Computed values

According to harmonic transition-state theory on r²SCAN+rVV10//rev-vdW-DF2, MoOCl3* dissociation to MoCl3* + O* on H/Mo(110) with 10.7 H atoms/nm² (simulation cell of 1.12 nm² in the surface plane) (remark: the same calculation in rev-vdW-DF2 missed its lab check on clean surfaces' barriers; it may split as it lands; may be too fast, as any rise to the separated fragments isn't counted) has a log10 of the forward rate constant in s⁻¹ (200 °C) of 7.9, a log10 of the forward rate constant in s⁻¹ (300 °C) of 8.7 and a log10 of the forward rate constant in s⁻¹ (400 °C) of 9.3.

According to harmonic transition-state theory on rev-vdW-DF2, the reaction Ir(hfac)(CO)2* → Ir(hfac)(CO)* + CO* on Ir(211) precovered with 7.7 O per nm² (1.82 nm² cell, hfac: hexafluoroacetylacetonate) (remark: this method missed its lab check on clean surfaces' barriers; the barrier may be far too high, as the path may not begin at the reactant's lowest pose; may be too fast, as any rise to the separated fragments isn't counted) has a log10 of the forward rate constant in s⁻¹ (200 °C) of 5.7, a log10 of the forward rate constant in s⁻¹ (300 °C) of 7.1, a log10 of the forward rate constant in s⁻¹ (400 °C) of 8.0 and a log10 of the reaction probability per collision from the gas (300 °C, if the layer doesn't block it) of -0.3.